With HSE06, we obtain for a near-interface V_Si at SiO2/relaxed Si0.5Ge0.5(001) (4.9 angstroms inside the Si0.5Ge0.5 from interface 2, at a site with 2 Ge and 2 Si bonds) (remark: one site in one model; this method missed its lab check) an isotropic HFCC (73Ge) of the atom with the largest spin population, charge state -1 of -167.2 MHz.